Calculated properties

r2SCAN+rVV10//rev-vdW-DF2 predicts that the reaction WO2Cl2(g) + 10 SiH3Cl(g) → WSi2(s) + 6 SiCl2(g) + 2 SiO(g) + 15 H2(g) (remark: this method missed its lab check, putting depositions too far uphill) has a reaction energy (electronic) of 11.13 eV, a ΔG_rxn (200 °C, each gas at 1 bar) of 3.36 eV, a ΔG_rxn (300 °C, each gas at 1 bar) of 1.92 eV and a ΔG_rxn (400 °C, each gas at 1 bar) of 0.46 eV.
rev-vdW-DF2//r2SCAN+rVV10 gives the reaction Br* + H* → HBr(g) (recombinative desorption) at neighbouring atoms of two dimers in one row (Ge-Br and Ge-H) on otherwise bare Si(001)-(2×1) (2.36 nm² cell) (remark: not checked against measurements; a state with two lone dangling bonds may have a lower, spin-polarized form) a reaction energy to the separated products of 1.54 eV.
transition-state theory on r2SCAN+rVV10 gives the reaction O-H* + Si2Cl6 → O-Si(SiCl3)Cl2* + HCl (first ligand exchange; SiCl3 = trichlorosilyl) on amorphous SiO2 with 4.1 OH per nm² (1.45 nm² cell) (remark: this method missed its lab check on barriers; one patch of a glass that a learned potential made) a log10 k (s⁻¹) for barrier crossing from the adsorbed state, 300 °C of 4.1 and a log10 k (s⁻¹) for barrier crossing from the adsorbed state, 400 °C of 5.2.
LAK on r2SCAN geometries gives an O atom (bonded to 2 In and 2 Ga; 2.43 Å from the defect) at an O vacancy holding two H (charge 0; as two H on metals; the missing O was bonded to 3 In and 1 Zn; nearest metals Zn at 2.1 Å, In at 2.2 Å, In at 2.3 Å, In at 2.5 Å and Zn at 3.1 Å) in amorphous In-Ga-Zn-O (In:Ga:Zn = 4:2:3) (remark: such values missed their lab check; a learned potential made the glass) a ¹⁷O quadrupole coupling C_Q (eQV_zz/h) of 2.58 MHz.
HSE06 predicts that two H at a single O vacancy site in amorphous In Ga Zn oxide with In, Ga and Zn in the atomic ratio 1:3:6 (Fermi level at the conduction band minimum, against ½O2 and ½H2) (remark: a learned potential made the glass; not checked against measurements) has a σ(E_f) over sites, q = +2 of 0.19 eV and a σ(E_f) over sites, q = 0 of 0.38 eV.
DD-RSH-CAM gives gold substituting for indium in zincblende indium phosphide (remark: may be too deep) a full width at half maximum of the emission band at room temperature for hole capture at charge -2 of 0.20 eV.
HSE06 gives Cu substitutional at the Sn site of freestanding single-layer 1T-SnS2 (remark: not checked against measurements) a formation energy when neutral (from fcc Cu and α-Sn) of 2.76 eV.
TASK on r2SCAN geometries gives ZnO (P63mc) with Ge on 1.39% of the Zn sites (5.9×10²⁰ cm⁻³) (periodic array of neutral dopants, at the undoped r2SCAN lattice, no spin-orbit coupling) (remark: the same calculation in HSE06 missed its lab check) a calculated Δ(EC − EV) on doping for the host-like band edges of -0.142 eV.
r2SCAN predicts that carbon at an interstitial site in A-lanthanum oxide has a Bader charge on C for defect charge state q = +4 of 2.28 e, a Bader charge on C for defect charge state q = 0 of -0.06 e, a Bader charge on C for defect charge state q = -1 of -0.53 e and a Bader charge on C for defect charge state q = -2 of -0.85 e.
transition-state theory on r2SCAN+rVV10 predicts that the reaction [C2H3O2]* + Ru(tmm)(CO)3 → [C2H3O2]Ru(tmm)(CO)2* + CO (Ru(tmm)(CO)3 = tricarbonyl(trimethylenemethane)ruthenium) at a full inhibitor layer of acetic acid (bound by AcOH → C2H3O2* + ½ H2; 6.8 per nm²) on Co(0001) (clean surface) (1.47 nm² cell, gas at 10 Pa) (remark: not checked against measurements; the separated products may be too high; with estimated vibrations) has a −kB d ln k_des/d(1/T) of the gaseous product at 250 °C of 0.23 eV, a log10 A (s⁻¹) for desorption of the gaseous product at 250 °C of 14.6 and a decadic logarithm of the rate constant for release of the gaseous product from the surface in s⁻¹ at 250 °C of 12.4.
RPBE gives the Σ49 (9-14)[11-2] symmetric tilt grain boundary in fcc Al (remark: not checked against measurements) a W_sep (work of separation) of 1.32 J/m2.
r2SCAN+rVV10 predicts that polar orthorhombic Pca2₁ HfO2 with an O vacancy at the 180° domain wall on (100) (with the tetragonal pattern kept and the polar layers in register, charge 0, defect at (0.25, 0.75, 0.25) of the non-polar parent's cell, 3-fold O site, one defect per 51 Å² of wall, wall moving with oxygen staying in its cation tetrahedron) (remark: not checked against measurements; the fixed cell favours places midway through a step; depends on the cell's width) has an Ea for the wall step through the defect, easier direction of 0.078 eV, a harder-direction activation barrier for a domain-wall step across the defect of 0.080 eV, an overall energy barrier for the domain wall to pass the defect, easier direction of 0.424 eV and an overall activation energy for the domain wall to cross the defect, harder direction of 0.446 eV.